Calculated properties

1. zinc-assisted abstraction MoOF4* + Zn* → MoOF3* + ZnF* on Mo(110) precovered with 14.3 Zn per nm², A = 1.12 nm²: harmonic transition-state theory on rev-vdW-DF2 (remark: this method missed its lab check on clean surfaces' barriers; the barrier may be too low, as DFT didn't follow the whole path; DFT didn't follow the whole path; may be too fast, as any rise to the separated fragments isn't counted) log10(k_f/s⁻¹) at 200 °C, per site at unit coverages 12.1, log10(k_f/s⁻¹) at 300 °C, per site at unit coverages 12.2, log10(k_f/s⁻¹) at 400 °C, per site at unit coverages 12.3
2. the reaction Cu(P(CH3)3)* → Cu* + P(CH3)3* on Al/Cu-terminated θ-CuAl2(101): harmonic transition-state theory on RPBE//rev-vdW-DF2 log10(k_f/s⁻¹) at 200 °C 4.3, log10(k_f/s⁻¹) at 300 °C 5.7, log10(k_f/s⁻¹) at 400 °C 6.7, log10 k_b (s⁻¹ per site, unit coverages) at 300 °C 8.3
3. reaction Co(iPr-amd)2* → Co(iPr-amd)* + iPr-amd* on Co/Si-terminated CoSi(100) precovered with 5.1 Cl per nm², 1.56 nm² cell, iPr-amd: N,N'-diisopropylacetamidinate: harmonic transition-state theory on rev-vdW-DF2 (remark: this method missed its lab check on clean surfaces' barriers; includes a transfer of charge that depends on the cell, and is probably overstated; the surface itself rearranges; the layer rearranges into a higher form than its reference, and a lower one may exist; a lower path may have been missed; no saddle was found on the path; may be too fast, as any rise to the separated fragments isn't counted) log10(k_f/s⁻¹) at 200 °C -8.1, log10(k_f/s⁻¹) at 300 °C -5.4, log10(k_f/s⁻¹) at 400 °C -3.4
4. surface step Al(C2H5)Cl* → AlCl* + C2H5* on Al-terminated ZrAl3(110) with the D0₂₃ structure: harmonic transition-state theory on RPBE//rev-vdW-DF2 log10(k_f/s⁻¹) at 200 °C 7.8, log10(k_f/s⁻¹) at 300 °C 8.6, log10(k_f/s⁻¹) at 400 °C 9.1, log10 k_b (s⁻¹ per site, unit coverages) at 300 °C 10.8
5. CH3CH(CH3)O ligand dissociation Ti(CH3CH(CH3)O)4* → Ti(CH3CH(CH3)O)3* + CH3CH(CH3)O* on the Si-terminated (111) surface of C54 TiSi2 at an H precoverage of 13.2 nm⁻², A = 1.82 nm²: harmonic transition-state theory on rev-vdW-DF2 (remark: this method missed its lab check on clean surfaces' barriers; the surface itself rearranges; the layer has a lower arrangement that the search missed; the saddle has no imaginary mode on a rigid slab; the search may have missed a lower arrangement of the layer; may include a further rebuilding of the surface; may be too fast, as any rise to the separated fragments isn't counted) log10(k_f/s⁻¹) at 200 °C -2.1, log10(k_f/s⁻¹) at 300 °C 0.6, log10(k_f/s⁻¹) at 400 °C 2.5
6. SiH2I2* → SiHI2* + H* on O-precovered, Si-terminated Mo3Si(110) (17.0 O/nm²), A = 1.35 nm²: harmonic transition-state theory on r²SCAN+rVV10//rev-vdW-DF2 (remark: the same calculation in rev-vdW-DF2 missed its lab check on clean surfaces' barriers; the surface itself rearranges; the layer rearranges into a lower form than its reference; it may split as it lands; the layer has a lower arrangement that the search missed; the barrier may be too high, as the path starts above the reactants' lowest state; the saddle has no imaginary mode on a rigid slab; counts from the reactant's rearranged layer; the top may be too high, as its layer is in a higher form than the reactant's; the search may have missed a lower arrangement of the layer; may include a further rebuilding of the surface; the saddle is mainly another motion than the bond's breaking) log10(k_f/s⁻¹) at 200 °C -2.5, log10(k_f/s⁻¹) at 300 °C 0.0, log10(k_f/s⁻¹) at 400 °C 1.8
7. the reaction BH2OC(CH3)(CHC(CH3)(O))* → acac* + BH2* on Rh(100), acac: acetylacetonate: harmonic transition-state theory on RPBE//rev-vdW-DF2 (remark: a lower, chelated state may have been missed; further bonds break past the saddle) log10(k_f/s⁻¹) at 200 °C 5.1, log10(k_f/s⁻¹) at 300 °C 6.5, log10(k_f/s⁻¹) at 400 °C 7.5
8. reaction Ru(C6H6)(chd)* → Ru(chd)* + C6H6* on Ru(10-15) precovered with 1.2 chd per nm², 1.69 nm² cell, chd: 1,3-cyclohexadiene: harmonic transition-state theory on RPBE//rev-vdW-DF2 (remark: an adsorbate's ring lies on the surface, and has nearly left its metal; DFT didn't follow the whole path; may be too fast, as any rise to the separated fragments isn't counted) log10(k_f/s⁻¹) at 200 °C 10.4, log10(k_f/s⁻¹) at 300 °C 10.8, log10(k_f/s⁻¹) at 400 °C 11.0
9. reaction Ru(acac)2(CO)2* → Ru(CH3C(O)CC(CH3)O)(acac)(CO)2* + H* on Al-terminated RuAl(100) precovered with 14.9 Al per nm², 1.61 nm² cell, acac: acetylacetonate: harmonic transition-state theory on rev-vdW-DF2 (remark: this method missed its lab check on clean surfaces' barriers; the program warned about an electronic state; an adsorbed state may be short-lived; the layer is metastable; may be too fast, as any rise to the separated fragments isn't counted) log10(k_f/s⁻¹) at 200 °C -2.2, log10(k_f/s⁻¹) at 300 °C 0.5, log10(k_f/s⁻¹) at 400 °C 2.3
10. the reaction cyclo[CH2CH2CH2CH2CH2CH2CH2CH]* → cyclo[CH2CH2CH2CH2CH2CH2CHCH]* + H* on Ir(100): harmonic transition-state theory on optB88-vdW//rev-vdW-DF2 (remark: the same calculation in rev-vdW-DF2 missed its lab check on barriers) log10(k_f/s⁻¹) at 200 °C 11.0, log10(k_f/s⁻¹) at 300 °C 11.3, log10(k_f/s⁻¹) at 400 °C 11.5, log10 k_b (s⁻¹ per site, unit coverages) at 300 °C 4.8
11. Pt(cod)* → Pt* + cod* on Pt(111), cod: 1,5-cyclooctadiene: harmonic transition-state theory on RPBE//rev-vdW-DF2 (remark: a much lower path may exist; DFT didn't follow the whole path) log10(k_f/s⁻¹) at 200 °C -19.1, log10(k_f/s⁻¹) at 300 °C -13.7, log10(k_f/s⁻¹) at 400 °C -10.0, log10 k_b (s⁻¹ per site, unit coverages) at 300 °C 3.5
12. CHCHCCHCH* → CHCHCCHC* + H* on the Al-terminated NiAl(100) surface: harmonic transition-state theory on RPBE//rev-vdW-DF2 log10(k_f/s⁻¹) at 200 °C -9.5, log10(k_f/s⁻¹) at 300 °C -5.5, log10(k_f/s⁻¹) at 400 °C -2.7, log10 k_b (s⁻¹ per site, unit coverages) at 300 °C 2.0
13. CH3Cl* → CH3* + Cl*, Al/Cu-terminated η2-CuAl(001), axes b < c < a: harmonic transition-state theory on optB88-vdW//rev-vdW-DF2 (remark: the same calculation in rev-vdW-DF2 missed its lab check on barriers) log10(k_f/s⁻¹) at 200 °C 8.7, log10(k_f/s⁻¹) at 300 °C 9.4, log10(k_f/s⁻¹) at 400 °C 10.0, log10 k_b (s⁻¹ per site, unit coverages) at 300 °C -11.2, common logarithm of the reaction probability per molecule striking the surface from the gas at 300 °C -1.5
14. reaction ZrCpCl* → Zr(Cp)* + Cl* on Si-terminated ZrSi2(021) (axes c < a < b): harmonic transition-state theory on rev-vdW-DF2 (remark: this method missed its lab check on barriers) log10(k_f/s⁻¹) at 200 °C 5.6, log10(k_f/s⁻¹) at 300 °C 6.9, log10(k_f/s⁻¹) at 400 °C 7.8, log10 k_b (s⁻¹ per site, unit coverages) at 300 °C 5.3
15. formation of CHC* and H* from C2H2* on the Al/Ir-terminated IrAl(110) slab with Al preadsorbed at an areal density of 15.6 nm⁻², A = 1.02 nm²: harmonic transition-state theory on RPBE//rev-vdW-DF2 log10(k_f/s⁻¹) at 200 °C -4.4, log10(k_f/s⁻¹) at 300 °C -1.3, log10(k_f/s⁻¹) at 400 °C 0.9, log10 k_b (s⁻¹ per site, unit coverages) at 300 °C 6.2, common logarithm of the reaction probability per molecule striking the surface from the gas at 300 °C -6.4
16. reaction HfCpCl3* + H* → HfCpCl2* + HCl* on Si-terminated HfSi(210) (axes b < c < a): harmonic transition-state theory on RPBE//rev-vdW-DF2 (remark: a reactant or product has no intact minimum) log10(k_f/s⁻¹) at 200 °C, per site at unit coverages -1.8, log10(k_f/s⁻¹) at 300 °C, per site at unit coverages 1.0, log10(k_f/s⁻¹) at 400 °C, per site at unit coverages 3.0